zinc-blende SiGe [F-43m], B on Ge's site next to a vacancy of Si, an ordered alloy, charge 0, spin 1/2, about Cs symmetry, nucleus: Si with 4 Ge at 2.40 to 2.41 Å, 6.08 Å from the atom with the most spin, mean of 2 alike by DD-PBE0 on HSE06 geometries => net spin on the atom (in its Voronoi cell) 0.020 electrons
Au [Fm-3m], coherent twin boundary on (111), under 3% compressive strain along the plane's normal, counting the work against that constant stress by PBEsol on r2SCAN geometries (remark: not checked against measurements) => fault energy 27.6 mJ/m²
amorphous multicomponent oxide with In, Ga and Zn cations in a mole ratio of 1:2:1, O atom (bonded to 1 In, 1 Ga and 1 Zn; 3.64 Å from the defect) at an O vacancy holding one H (charge -1; as H on metal; the missing O was bonded to 1 In and 2 Ga; nearest metals In at 1.6 Å, Ga at 1.7 Å, Ga at 2.0 Å, Zn at 3.4 Å and In at 3.8 Å) by LAK on r2SCAN geometries (remark: such values missed their lab check; a learned potential made the glass; metals trap two of the electrons, and in HSE06 such forms are almost never as stable as charge +1) => quadrupole coupling C_Q of ¹⁷O -3.72 MHz
(111)-oriented bixbyite In₂O₃ with a clean surface, reaction In* + 3 HCl(g) + 2 NH3(g) → In vacancy holding 3 H + InCl3(NH3)2(g) at a top In atom (originally bonded to 5 O), 1.78 nm² slab cell by ωB97M-V//r2SCAN+rVV10 (remark: not checked against measurements) => overall reaction energy per atom removed -3.59 eV
titanium-doped Hf₀.₅Zr₀.₅O₂ in the polar Pca2_1 phase, Ti on 6.25% of cation sites, (001) thin film under +2% epitaxial strain, equal biaxial, one Hf₁₅Zr₁₅Ti₂O₆₄ SQS supercell, single-domain, Cartesian 1 along the longest lattice vector of the polar cell, 3 along +P with fluorite as the zero of polarization by LDA (remark: not checked against measurements) => piezoelectric constant e33 -2.47 C/m², piezoelectric constant e31 -3.24 C/m², piezoelectric constant e32 -2.28 C/m², piezoelectric constant e15 -0.65 C/m², piezoelectric constant e24 0.53 C/m²
gaseous CoCp(CO)(NH3)⁺, doublet, cation of: ammine(carbonyl)(cyclopentadienyl)cobalt by B2GP-PLYP-D3(BJ)//ωB97X-D3(BJ) (remark: spin-contaminated) => electronic energy of the quartet relative to the doublet 0.69 eV
clean Si(001) 2×1, neutral Ga atom on Si's site, in-plane supercell area 2.36 nm² by r2SCAN+rVV10 (remark: includes a rearrangement of the surface) => mean length of the Ga atom's bonds to the host (in the fourth atomic layer (under a dimer row)) 2.42 Å
reaction Ru(EtCp)(dmpd)* → Ru(CH3C(CH)CHC(CH2)CH3)(EtCp)* + H* on Ru(0001), dmpd: 2,4-dimethylpentadienyl by optB88-vdW//rev-vdW-DF2 (remark: the same calculation in rev-vdW-DF2 missed its lab check; an adsorbed state has a lower form, perhaps behind a barrier) => activation barrier from the adsorbed reactant 0.55 eV
La₂Si₂O₇ in non-crystalline form, reaction La-O + H2O → La-OH + H-O of one molecule with one La-O bond, at one 2.51 Å bond picked as typical, with the attacked La bonded to 7 O, and the leaving O to 1 Si and 2 La at angles of 97° and 136° to the bond, at the transition state by r2SCAN+rVV10 (remark: a learned potential made the glass; other bonds change too) => imaginary wavenumber with the rest of the glass held still 197 cm-1, distance from the attacked La to the leaving O 4.09 Å, distance from the attacked La to the molecule's O 2.26 Å, distance from the molecule's O to the transferred H 2.58 Å, distance from the leaving O to the transferred H 0.97 Å
SiO₂(101) (α-cristobalite, single SiOH: 4.9 nm⁻²), O atom (in C2H6InO3; bonded to 2 O) of the adsorbed product of the step O-InMe2* + O3 → O-InMe(CH2-OOOH)* (earlier: InMe3 binds at O-H and loses Me as CH4), coverage 0.61 × 10¹⁴ cm⁻² by PBEsol ΔSCF on r2SCAN+rVV10 geometries (remark: not checked against measurements; the product may have lower forms; less sure, as electrons probably drifted into a level that the hole pulls down) => core-level O 1s binding-energy shift (relative to O bonded to 2 O in gaseous O3) -6.96 eV
Ga vacancy with added 2 H near the interface of amorphous SiO2 on amorphous InGaZnO4 (model 2), in the amorphous InGaZnO₄, 2.4 Å away from interface 1 by HSE06 (remark: one site in one model; a metastable level; the defect moves or rebonds away from this site; includes a wider rearrangement of the stack; this method missed its lab check) => transition level above valence band of amorphous InGaZnO4 (+3/+2) 1.25 eV, transition level above valence band of amorphous InGaZnO4 (+2/+1) 1.17 eV, transition level above valence band of amorphous InGaZnO4 (+1/0) 2.04 eV
an interstitial O2 molecule in amorphous InGaZnO4 (cooled at 270 K/ps), at a site beside a void where it rests at charge 0 as a triplet O2 molecule, with O bonded to no metal, and O bonded to no metal by HSE06 (relaxed in HSE06) (remark: a learned potential made the glass; not checked against measurements, and a related check on crystals missed; one site in one model) => effective correlation energy U 0.03 eV
wurtzite GaN with Gd on 33.3% of the cation sites, (0001) film at -1% biaxial strain, one quasi-random Ga32Gd16N48 cell by LDA (remark: not checked against measurements) => electromechanical coupling kt² 6.0 %
Si-Si bond oxidation by H₂O₂ in water (silicon cluster model Si(OH)₂F-SiH₃), microsolvated by 3 additional H2O, c(etchant) = 1 mol/L, oxidation in multiple steps by DLPNO-CCSD(T)/CBS//B3LYP-D4 plus ωB97M-V/SMD solvation (remark: this method missed its lab check; in ωB97M-V/SMD it lies below a neighboring minimum, so is no barrier from that side) => Gibbs energy of the first transition state relative to the separated reactants (Si-O forms and H transfer, 25 °C) 56.8 kJ/mol
single Li atom on freestanding 1H-phase MoS₂ monolayer with two S vacancies on opposite faces at nearest sites by RPBE on r2SCAN+rVV10 geometries (remark: not checked against measurements; the path crosses beside the opening) => barrier to pass through the sheet from where it lands 4.55 eV
regular O atom near the a-HfO₂/a-InGaZn₄O₇ interface, 0.2 Å into the amorphous HfO2 from interface 1, total charge +1, reaction: O-H → H on another O, sought towards the channel's middle by r2SCAN + harmonic transition-state theory (remark: one path at one site in one model; only H's modes are counted; no tunnelling; not checked against measurements) => kinetic isotope effect on the forward rate, hydrogen over deuterium (at 125 °C) 3.7, kinetic isotope effect on the forward rate, hydrogen over deuterium (at 400 °C) 2.4, kinetic isotope effect on the reverse rate, hydrogen over deuterium (at 125 °C) 3.8, kinetic isotope effect on the reverse rate, hydrogen over deuterium (at 400 °C) 2.4
wurtzite Al0.75Sc0.25N with Zn on 4.17% of the cation sites and O on 4.17% of the anion sites, stress-free, one quasi-random Al34Sc12Zn2N46O2 cell, single domain by r2SCAN (remark: not checked against measurements) => piezoelectric constant e33 2.17 C/m², piezoelectric constant e31 -0.68 C/m², piezoelectric constant e15 -0.27 C/m², piezoelectric constant e31,f of a clamped film -1.77 C/m²
Ni2ZnGe [Fm-3m], (001) top surface, current along [110], single crystal with fully diffuse surfaces by r2SCAN + a Boltzmann size-effect model (remark: not checked against measurements; its bulk resistivity comes from a calculation that missed its lab check) => square-wire resistivity at 295 K (5 nm wide) 30.0 μΩ cm, square-wire resistivity at 295 K (10 nm wide) 22.1 μΩ cm, square-wire resistivity at 295 K (20 nm wide) 18.0 μΩ cm
gas-phase POI fragmenting into PI and atomic oxygen by CCSD(T)//ωB97X-D3(BJ) (remark: not checked against measurements) => bond dissociation energy at 0 K 6.23 eV
the gas-phase reaction Cu(acac)(vtms) → Cu(acac) + SiMe3(vinyl), acac: acetylacetonato, vtms: vinyltrimethylsilane by a collision-limit estimate on ωB97M-V//PBE0-D3(BJ) (remark: not checked against measurements) => log10 of an upper bound on the high-pressure rate constant in s⁻¹ (200 °C) 1.9, log10 of an upper bound on the high-pressure rate constant in s⁻¹ (300 °C) 5.0, log10 of an upper bound on the high-pressure rate constant in s⁻¹ (400 °C) 7.2
F at the Σ9 (114)[1-10] symmetric tilt grain boundary in fcc Ir, one solute atom per 1.25 nm² by r2SCAN (remark: this method missed its lab check) => segregation energy from a substitutional site in bulk Ir (negative if bound) (most stable site) -1.67 eV
cyclic CH₂CH₂CH₂CH₂CH₂CH adsorbed on Al-terminated RuAl(100) by r2SCAN+rVV10//rev-vdW-DF2 (remark: the same calculation in rev-vdW-DF2 missed its lab check) => formation energy (against CH4(g) and H2(g)) 4.33 eV
dissociative electron attachment to gas-phase (AlBr₃)2 yielding AlBr₃⁻ and AlBr₃ by PBE0-D3(BJ)//ωB97X-D3(BJ) (remark: not checked against measurements) => thermochemical threshold energy at 0 K -0.32 eV
SiH2OH adsorbed on Mo(110) by rev-vdW-DF2 (remark: this method missed its lab check; some starts fell apart, so it may be short-lived) => formation energy (against H2O(g), SiH4(g) and H2(g)) -2.87 eV
gaseous PH2Et, name: ethylphosphine by PBE0-D3(BJ)//ωB97X-D3(BJ) => vertical ionization energy 9.31 eV
bare CoSi₂(111) slab whose topmost trilayer is Si–Co–Si, surface Co atom (bonded to 7 Si, and to Al of the adsorbate; 0.5 Å below the adsorbate-free surface's top heavy atom) beside reacted AlH3(NMe3) (split into C3H11AlN (on Co and Si) and H (on Co)), coverage 0.91 × 10¹⁴ cm⁻² by r2SCAN ΔSCF on r2SCAN+rVV10 geometries (remark: its lab check passed, but had no case like this; other products may be lower) => core-level Co 2p3/2 binding-energy shift (relative to the substrate's own line) 0.11 eV, initial-state part of the Co 2p3/2 shift (relative to the substrate's own line) 0.18 eV, final-state (screening) part of the Co 2p3/2 shift (relative to the substrate's own line) -0.07 eV
gaseous Se(NMe2)⁻, singlet, anion of: (dimethylamido)selenium by ωB97X-D3(BJ) => zero-point energy 2.221 eV
the aqueous equilibrium [Au(H2O)4]³⁺ + C3H3N2⁻ ⇌ [Au(C3H4N2)(OH)(H2O)2]²⁺ + H2O, ligand, in any protonation state: pyrazole by DLPNO-CCSD(T)/CBS//B3LYP-D4 plus ωB97M-V/SMD solvation with no outer waters (remark: the same calculation in ωB97M-V/SMD missed its lab check; the method's mean absolute error on like measurements is 9.5 log units) => log10 of the binding constant at 25 °C 54.5
amorphous In-Zn oxide (In:Zn = 1:5), O atom (bonded to 4 Zn; 3.40 Å from the defect) at an O vacancy (charge +2; the missing O was bonded to 4 Zn; nearest metals Zn at 2.1 Å, Zn at 2.5 Å, Zn at 2.6 Å, Zn at 2.7 Å and Zn at 3.7 Å) by HSE06 on r2SCAN geometries (remark: such values missed their lab check; a learned potential made the glass; includes a lasting rearrangement of the glass) => quadrupole coupling C_Q of ¹⁷O -2.64 MHz
amorphous multicomponent oxide with In, Ga and Zn cations in a mole ratio of 2:3:1, In atom (with a share of the trapped electrons; neighbours O at 2.16, 2.17, 2.23 and 2.27 Å; nearest metal Ga at 2.75 Å; 1.75 Å from the defect) at an O vacancy (charge 0; the missing O was bonded to 2 In, 1 Ga and 1 Zn; nearest metals Ga at 1.6 Å, In at 1.7 Å, Zn at 2.1 Å, In at 2.5 Å and In at 3.5 Å) by LAK ΔSCF on r2SCAN geometries (remark: not checked against measurements; a learned potential made the glass) => core-level In 3d binding-energy shift (relative to its element's mean in the defect-free film) -0.14 eV
isolated neutral Se–Ru atom pair, lowest state found, impact parameter b = 0, vs. Ecm by scalar-relativistic ωB97M-V (remark: not checked against measurements) => distance of closest approach (at 1 eV) 1.756 Å, distance of closest approach (at 3 eV) 1.688 Å, distance of closest approach (at 10 eV) 1.544 Å, distance of closest approach (at 30 eV) 1.355 Å, distance of closest approach (at 100 eV) 1.113 Å, distance of closest approach (at 300 eV) 0.878 Å
gaseous As(vinyl)⁺, doublet, cation of: vinylarsenic by ωB97X-D3(BJ) => As-C distance (center to ligand) 1.837 Å